crystal & system & theory & remark & result \\
\hline
α-cristobalite SiO$_{2}$(101) surface with 4.9 NH$_{2}$/nm² & band of the antisymmetric N-H stretch of weakly hydrogen-bonded NH2 bonded to Si (8 modes per cell), A$_{cell}$ = 1.6 nm² & rev-vdW-DF2 & one of several forms of this termination & average interatomic distance in the bonds that stretch 1.020 angstrom \\
Ru(0001) surface with a monolayer of hydrogen adsorbed at fcc hollow sites & O atom (bonded to O, and to 2 Ru of the surface) of intact adsorbed O2, 0.99 nm⁻² coverage & PBEsol ΔSCF on r2SCAN+rVV10 geometries & at best metastable, as a reacted form is lower; a bond of the surface opens & O 1s core-level binding energy relative to E$_{F}$ (calibrated against one experimental peak) 531.63 eV \\
the aqueous reaction HCl + Si(OH)(NH2)2(NHSiH3) → SiH3(NH2) + SiCl(OH)(NH2)2 & undissociated molecules at 1 mol/L in pure water, no explicit solvent & PBE0-D3(BJ)/SMD//B3LYP-D4 & checked against only a few measurements & Gibbs free energy change for the reaction at 25 °C -43.1 kJ mol⁻¹ \\
gas-phase reaction ZrBr4 → ZrBr3 + Br & - & optB88-vdW//PBE0-D3(BJ) & not checked against measurements & heat of reaction, ΔH, at 298 K 415.1 kJ mol⁻¹ \\
yttrium-doped tetragonal Hf$_{0.5}$Zr$_{0.5}$O$_{2}$ (space group P42/nmc) with Y on 6.25% of its cation sites and compensating vacancies on 1.56% of its O sites & ε$_{xx}$ = ε$_{yy}$ = +1% referred to the polar phase's (001) plane, this phase's own lowest-energy orientation, one SQS realization, Hf$_{15}$Zr$_{15}$Y$_{2}$O$_{63}$ & r2SCAN & not checked against measurements; the tetragonal cell is distorted, and is tetragonal only on average & calculated E$_{gap}$ (counting any defect levels) 4.5 eV \\
the gas-phase dissociative ionization e⁻ + Co(O2CH)2 → Co(O2CH)⁺ + O2CH + 2 e⁻ & - & B2GP-PLYP-D3(BJ)//ωB97X-D3(BJ) & not checked against measurements & thermodynamic threshold energy at 0 K 12.63 eV \\
the gas-phase dissociative ionization e⁻ + CH2FCF3 → CF3CH2⁺ (rearranged) + F + 2 e⁻ & parent molecule: 1,1,1,2-tetrafluoroethane & PBE0-D3(BJ)//ωB97X-D3(BJ) & - & thermodynamic threshold energy at 0 K 13.53 eV \\
the reactant complex of the gas-phase reaction Al(CH3CH(CH3)O)(CH3)2 + Si(OH)3(Si(OH)3) → Al(Si(OH)3)(CH3)2 + Si(OH)3(OCH(CH3)2) & singlet; second reactant: a molecular model of an oxygen vacancy, which is an Si-Si bond; surface modeled: silica & ωB97X-D3(BJ) & - & Si-O bond distance (bond that forms during the reaction) 3.04 angstrom; MBO(Si–O) for the bond formed during the reaction 0.03 \\
F-43m SiGe containing 3.7×10²⁰ cm⁻³ of P_Ge defects (1.56% of Ge sites) & chemically ordered alloy, periodic neutral impurities, r2SCAN lattice of the undoped host, spin-orbit coupling neglected & r2SCAN & not checked against measurements & Fermi level position above the conduction band edge of the undoped host in the rigid-band approximation (RBA) at the same electron count 0.150 eV; DOS at the Fermi level in the rigid-band approximation (undoped host, same electron density) 3.7e+21 per eV per cm³ \\
thermal ALD of Ir on Ir(211) from Ir(MeCp)(chd), then CH3OH & doses: 10 Pa for 2 s then 100 Pa for 10 s, with 5 s purges, chd: 1,3-cyclohexadiene & a mean-field microkinetic model on optB88-vdW//rev-vdW-DF2 (worse than guessing on published processes) & this model missed its lab check; every site acts as a step edge in the model; the precursor already loosens a ligand as it lands; the model has no sink for the precursor's carbon, so any that stays limits growth; self-limited growth, with solid C favoured; growth that counts as self-limited may still rise with the dose & net growth per cycle of iridium at a deposition temperature of 300 °C 12 atoms/nm² \\
amorphous InGaZnO4 of low density (4.75 g/cm³) & Ga atom (bonded to 4 O at 1.81 to 1.88 Å), defect-free, quenched sample 2 & HSE06 on r2SCAN geometries & such values missed their lab check; a learned potential made the glass & NQCC C_Q for Ga-71 -18.5 MHz \\
amorphous phase of In-Ga-Zn-O with 4:1:1 cation stoichiometry & O atom (bonded to 3 In and 1 Ga; 2.86 Å from the defect) at an O vacancy holding one H (charge -1; as H on metal; the missing O was bonded to 3 In and 1 Ga; nearest metals In at 1.6 Å, In at 1.7 Å, In at 2.5 Å, In at 3.3 Å and In at 3.4 Å) & r2SCAN & not checked against measurements; a learned potential made the glass; it may ionize in a larger cell; metals trap two of the electrons, and in HSE06 such forms are almost never as stable as charge +1; without the cell's charged background, about 0.2 eV higher per unit of positive charge; with the core hole its sign may differ & O 1s binding energy shift without final-state effects, relative to the O average in the defect-free film -0.25 eV; O 1s binding energy shift in the initial-state approximation, relative to the same atom without the defect -0.23 eV \\
aqueous-phase ligand substitution [Cd(H$_{2}$O)$_{7}$]²⁺ + C$_{6}$H$_{4}$O$_{2}$²⁻ → [Cd(C$_{6}$H$_{4}$O$_{2}$)(H$_{2}$O)$_{3}$] + 4 H$_{2}$O & ligand, in any protonation state: catecholate & ωB97M-V/C-PCM//B3LYP-D4 with no outer waters & the same calculation in ωB97M-V/SMD missed its lab check & log10 of the association constant at 25 °C 30.2 \\
gaseous Co(CO)2(NO)(OH2) & name: aquadicarbonyl(nitrosyl)cobalt & binary-encounter-Bethe (BEB) theory on Hartree-Fock orbitals with an ωB97M-V threshold & not checked against measurements; its ionization threshold is unsure; Hartree-Fock's electronic state may differ from DFT's; spin-contaminated & total electron-impact ionization cross section at 50 eV 10.3 Å²; total electron-impact ionization cross section at 70 eV 11.8 Å²; total electron-impact ionization cross section at 100 eV 12.5 Å²; total electron-impact ionization cross section at 200 eV 11.3 Å²; total electron-impact ionization cross section at 500 eV 7.41 Å²; total electron-impact ionization cross section at 1000 eV 4.72 Å² \\
elementary step Mo(N(CH$_{3}$)$_{2}$)4* → Mo(CH$_{3}$NCH$_{2}$)(N(CH$_{3}$)$_{2}$)3* + H* on the Si-covered Mo(110) surface (11.4 Si atoms nm⁻²) & lateral cell area: 1.75 nm² & harmonic transition-state theory on r2SCAN+rVV10//rev-vdW-DF2 & the same calculation in rev-vdW-DF2 missed its lab check on clean surfaces' barriers; includes a transfer of charge that depends on the cell, and is probably overstated; may be too fast, as any rise to the separated fragments isn't counted & log10 k$_{fwd}$ (s⁻¹) at 200 °C 7.4; log10 k$_{fwd}$ (s⁻¹) at 300 °C 8.2; log10 k$_{fwd}$ (s⁻¹) at 400 °C 8.7 \\
the gas-phase protolysis Rh(C2H4)2Cp + HI → Rh(C2H4)2I + CpH & - & ωB97M-V//ωB97X-D3(BJ) & - & Eckart tunnelling factor κ at 100 °C for the highest TS 1.1; Eckart tunnelling factor κ at 200 °C for the highest TS 1; Eckart tunnelling factor κ at 300 °C for the highest TS 1; Eckart tunnelling factor κ at 400 °C for the highest TS 1 \\